Simulation summary

compound & symmetry & case & theory & remark & result \\
\hline
clean, flat fcc Cu(221) surface & - & (1×1) surface cell & PBEsol + Boltzmann transport & the same calculation in r2SCAN missed its lab check & diffuseness 1 - p of electron scattering (share of drift momentum lost, 0 if specular) 0.326; added resistivity times thickness per surface of a thick film (averaged over current directions) 3.98 μΩ cm nm; added resistivity times thickness per surface of a thick film (current along [1-10]) 1.69 μΩ cm nm; added resistivity times thickness per surface of a thick film (current along [11-4]) 6.28 μΩ cm nm; diffuseness 1 - p of electron scattering (share of drift momentum lost, 0 if specular) (before relaxation) 0.324; added resistivity times thickness per surface of a thick film (if it were fully diffuse) 12.21 μΩ cm nm \\
O2* dissociation to 2 O* on the Ir(111) surface covered with 1.9 EtCp per nm² & - & surface cell area 1.61 nm² & harmonic transition-state theory on RPBE//rev-vdW-DF2 & - & log10 of the forward rate constant in s⁻¹ (200 °C) 13.0; log10 of the forward rate constant in s⁻¹ (300 °C) 13.1; log10 of the forward rate constant in s⁻¹ (400 °C) 13.1; log10 of the backward rate constant in s⁻¹ (300 °C, per site at unit coverages) -1.9 \\
SF4 adsorbate on a fluorinated m-HfO2(-111) slab, 18.3 F atoms/nm² & - & coverage 0.76 per nm², reacted: split into SF3 (unbound) and F (on Hf), 1 S-F bond opened & r²SCAN+rVV10 & not checked against measurements; the surface is metastable, as it has a lower form; other products may be lower & reactive adsorption energy from the gas (negative if exothermic) -1.06 eV \\
a shorted capacitor of tetragonal (P4mm) BaTiO3 (001) between Pt(001) electrodes & - & 17 cation planes thick, ending in TiO2, fcc Pt strained to fit the film, abrupt single-domain model & r²SCAN+rVV10 & this method missed its lab check; carriers spilled into the film in r2SCAN+rVV10, so barriers and fields reflect a pinned band edge, not the interface; includes any change in the interface's bonding & change in the electron barrier on polarization switching (pointing away from the electrode minus toward it) 0.61 eV; change in the electron barrier on polarization switching (pointing away from the electrode minus toward it, scaled to a thick film) 0.83 eV; effective screening length 0.107 Å \\
pre-reactive complex for the oxidative addition reaction Ni(PF3)3 + H2O → NiH(OH)(PF3)3 in the gas phase & - & in the singlet electronic state & ωB97X-D3(BJ) & - & O-H distance (bond that the reaction breaks) 0.97 Å; O-H Mayer bond order (bond that the reaction breaks) 0.97; Ni-O distance (bond that the reaction forms) 2.16 Å; Ni-O Mayer bond order (bond that the reaction forms) 0.25; Ni-H distance (bond that the reaction forms) 2.66 Å; Ni-H Mayer bond order (bond that the reaction forms) 0.00 \\
isolated Rh⁰–Rh⁰ atom pair & - & different orbitals for different spins, lowest state found & scalar-relativistic Hartree-Fock & unlike r2SCAN's & net number of unpaired spins (1.1 Å apart) 4; net number of unpaired spins (2 Å apart) 0.00; net number of unpaired spins (2.2 Å apart) 0.00 \\
amorphous phase of In-Ga-Zn-O with 2:2:1 cation stoichiometry & - & In atom (bonded to 6 O at 2.10 to 2.41 Å), pristine structure from quench run 8 & r²SCAN with semicore states & such values missed their lab check, which had only other elements; a learned potential made the glass; the sign means little, as η is near 1 & quadrupole coupling C_Q of ¹¹⁵In 154 MHz \\
gaseous ZnS & - & name: zinc monosulfide & ωB97X-D3(BJ) & - & zero-point energy 0.029 eV; harmonic wavenumber 469 cm-1 \\
one Cr atom on free-standing monolayer h-BN with a four-atom hole (one N and its three neighbours) whose 6 rim atoms are replaced by O & - & - & rev-vdW-DF2 on r²SCAN+rVV10 geometries & the same calculation in r2SCAN+rVV10 missed its lab check & binding energy (at its deepest site, against the free atom, positive if bound) 0.35 eV; energy relative to the free atom (at the transition state for passing through) 0.11 eV; energy relative to an adatom on the pristine sheet (at its deepest site) -0.11 eV; energy relative to an adatom on the pristine sheet (at the transition state for passing through) 0.35 eV \\
amorphous phase of In-Ga-Zn-O with 5:1:3 cation stoichiometry & - & O atom (bonded to 4 In at 2.13 to 2.30 Å), pristine structure from quench run 2 & LAK on r²SCAN geometries & such values missed their lab check; a learned potential made the glass & quadrupole coupling C_Q of ¹⁷O -2.64 MHz \\
diamond cubic Si & Fd-3m & Mn on Si's site, charge +1, spin 1, about Td symmetry, nucleus: Mn with 4 Si at 2.48 to 2.49 Å, part of the defect and with the most spin & hybrid DFT (HSE06) & may be spin-contaminated & net spin on the atom (in its Voronoi cell) 4.027 electrons; net s spin on the atom (in its PAW sphere) 0.044 electrons; net p spin on the atom (in its PAW sphere) -0.048 electrons; net d spin on the atom (in its PAW sphere) 3.892 electrons \\
gas-phase reaction Si(vinyl)Cl3 → SiHCl3 + C2H2 & - & - & transition-state theory on CCSD(T)//PBE0-D3(BJ) & not checked against measurements & log10 of the high-pressure rate constant in s⁻¹ (200 °C) -29.6; log10 of the high-pressure rate constant in s⁻¹ (300 °C) -22.1; log10 of the high-pressure rate constant in s⁻¹ (400 °C) -16.8 \\
Al(N(CH3)2)(acac) adsorbed on Al/Co-terminated CoAl(110) & - & acac: acetylacetonate & rev-vdW-DF2 & - & shortest bond from adsorbate Al to surface Co 2.30 Å; shortest bond from adsorbate Al to surface Al 2.82 Å; shortest bond from adsorbate N to surface Al 2.09 Å; longest C-C bond length within the adsorbate 1.49 Å; Al-O bond length within the adsorbate 1.84 Å; C-O bond length within the adsorbate 1.30 Å \\
solid Zn(bipy)(acac)2 & - & molecular solid, space group P212121, 4 formula units in the primitive cell & rev-vdW-DF2 & this method missed its lab check on differences between like compounds; this functional's sublimation energies depend on the pseudopotentials & static sublimation energy (no vibrations) 183.0 kJ/mol; sublimation enthalpy at 298 K (estimated as the static energy minus 2RT) 178.0 kJ/mol; energy to separate the crystal into unrelaxed molecules 197.7 kJ/mol; energy change of a free molecule on relaxing from its shape in the crystal -14.7 kJ/mol \\
a-Al2O3 slab with 7.2 surface OH per nm² & - & reaction AlMe2(OiPr) → AlC5H13O(H)* (in which the surface's O-H bond parts, with what it took from the surface in brackets; AlMe2(OiPr) = isopropoxodimethylaluminium), 1.11 nm² supercell, gas pressure 10 Pa & transition-state theory on rev-vdW-DF2//r²SCAN+rVV10 & this method missed its lab check on sticking probabilities; includes a surface proton's move; no saddle was found; one patch of a glass that a learned potential made; the product can fall back, so it assumes a further step that takes 1 s; the slab has a lower form & log10 of the net rate per site in s⁻¹, ignoring competing reactions (150 °C) 0.2; log10 of the net rate per site in s⁻¹, ignoring competing reactions (250 °C) 0.3; log10 of the net rate per site in s⁻¹, ignoring competing reactions (350 °C) 0.2; log10 of the net rate per site in s⁻¹, ignoring competing reactions (450 °C) -1.5 \\
adsorbed CH3C(CH2)CH3 on Si-terminated tetragonal MoSi2(112) & - & - & detailed balance with unit sticking on optB88-vdW//rev-vdW-DF2 & the same calculation in rev-vdW-DF2 missed its lab check on binding energies & log10 of the desorption rate constant in s⁻¹ (200 °C) 5.9; log10 of the desorption rate constant in s⁻¹ (300 °C) 8.0; log10 of the desorption rate constant in s⁻¹ (400 °C) 9.4 \\